DFT (LDA) gives CrNbS<sub>4</sub> (space group P-6m2, hexagonal) (remark: doubtful) an average volume per atom of 16 Å^3/atom.
PET-OMat-S+D3(BJ) (machine-learned potential) predicts that Cs<sub>2</sub>Cd<sub>3</sub>N<sub>2</sub>Se (space group P6/mmm, hexagonal) has an elastic constant C<sub>11</sub> of 48.47 GPa, an elastic constant C<sub>12</sub> of 72.49 GPa, an elastic constant C<sub>13</sub> of 5.00 GPa, an elastic constant C<sub>33</sub> of 27.95 GPa and an elastic constant C<sub>44</sub> of -10.95 GPa.
MACE-MPA-0 (machine-learned potential) gives HgMg<sub>3</sub>S<sub>2</sub>Se<sub>2</sub> (space group P3m1, trigonal) (remark: without LO-TO splitting) a highest-frequency Γ mode without LO–TO splitting of 352 cm^-1.
DFT-PBEsol gives V3PdCu3Mg (space group P4mm) an average volume per atom of 13 Å^3/atom.